Calculated properties

r²SCAN predicts that Zr2Fe3Ni [R-3m, rhombohedral] has a shear modulus of 73 GPa and a Young's modulus of 188 GPa.
GGA-PBEsol gives Ta3VP4 [Pmm2, orthorhombic] a shear modulus of 126 GPa and a Young's modulus of 315 GPa.
GGA-PBEsol gives CeThO4 [P4/mmm, tetragonal] a shear modulus of 85 GPa and a Young's modulus of 223 GPa.
r2SCAN+rVV10 predicts that Ba2Ge5N8 [Pmn21, orthorhombic] has a shear modulus of 70 GPa and a Young's modulus of 179 GPa.
r²SCAN gives FeRuP [P-62m, hexagonal] a shear modulus of 87 GPa and a Young's modulus of 230 GPa.
r2SCAN+rVV10 predicts that Sr2MgF6 [I4/mmm, tetragonal] has a shear modulus of 38 GPa and a Young's modulus of 98 GPa.
r2SCAN+rVV10 gives NaPb6GdTh8Cl48 [P-3] a shear modulus of 8 GPa and a Young's modulus of 22 GPa.
r2SCAN+U predicts that Ti11IrO24 [C2, monoclinic] has a shear modulus of 63 GPa and a Young's modulus of 170 GPa.
r²SCAN gives Pt4AlGe3 [Pm, monoclinic] a shear modulus of 68 GPa and a Young's modulus of 179 GPa.
r²SCAN predicts that Co2FeN3 [Imm2, orthorhombic] has a shear modulus of 73 GPa and a Young's modulus of 193 GPa.
r²SCAN predicts that Ba2ScWO6 [Fm-3m, cubic] has a shear modulus of 93 GPa and a Young's modulus of 234 GPa.
r²SCAN gives WRh [P4/mmm, tetragonal] a shear modulus of 168 GPa and a Young's modulus of 429 GPa.
r²SCAN predicts that Nb2Mo4C5 [C2/m, monoclinic] has a shear modulus of 138 GPa and a Young's modulus of 349 GPa.
r²SCAN predicts that Pb8Cr7OsO32 [P1] has a shear modulus of 19 GPa and a Young's modulus of 50 GPa.
r2SCAN+rVV10 gives Sr2PtO3 [Ama2, orthorhombic] a shear modulus of 53 GPa and a Young's modulus of 136 GPa.
r²SCAN gives Pt4Sn5 [P63/mmc] a shear modulus of 42 GPa and a Young's modulus of 114 GPa.
r2SCAN+rVV10 gives Ba3Ca2Bi3 [P63/mcm, hexagonal] a shear modulus of 18 GPa and a Young's modulus of 45 GPa.
r2SCAN+U gives SrV11As8O35 [P4] a shear modulus of 25 GPa and a Young's modulus of 60 GPa.
r2SCAN+rVV10 gives Y2SeS2 [C2/c, monoclinic] a shear modulus of 26 GPa and a Young's modulus of 70 GPa.
r2SCAN+U predicts that CaV3O4 [Cmmm] has a shear modulus of 98 GPa and a Young's modulus of 245 GPa.
r2SCAN+U gives La8CuNi3O16 [C2/m, monoclinic] a shear modulus of 54 GPa and a Young's modulus of 144 GPa.
r2SCAN+rVV10 predicts that leiteite ZnAs2O4 has a shear modulus of 22 GPa and a Young's modulus of 56 GPa.
r²SCAN predicts that apatite-type Sr5(AsO4)3Cl has a shear modulus of 34 GPa and a Young's modulus of 87 GPa.
r²SCAN gives NaCuAl2S4 [Pc, monoclinic] a shear modulus of 22 GPa and a Young's modulus of 60 GPa.
r²SCAN gives Zr2FeAl3 [R-3m, rhombohedral] a shear modulus of 86 GPa and a Young's modulus of 209 GPa.
r²SCAN gives Cs3Na2Ti8O18 [C2/m, monoclinic] a shear modulus of 25.9 GPa and a Young's modulus of 67.8 GPa.
r²SCAN predicts that Pd2Pt3 [R-3m, rhombohedral] has a shear modulus of 56 GPa and a Young's modulus of 155 GPa.
r²SCAN predicts that Ni3BeSi2 [P212121, orthorhombic] has a shear modulus of 102 GPa and a Young's modulus of 263 GPa.
r²SCAN predicts that Zn2Ga2S5 [P1, triclinic] has a shear modulus of 31 GPa and a Young's modulus of 78 GPa.
r²SCAN gives ZnAlCrO4 [P4122, tetragonal] a shear modulus of 95 GPa and a Young's modulus of 246 GPa.
r²SCAN predicts that Ti2VBC2 [Cmcm] has a shear modulus of 194 GPa and a Young's modulus of 466 GPa.
r²SCAN gives AlF3 [Fd-3m] a shear modulus of 62 GPa and a Young's modulus of 149 GPa.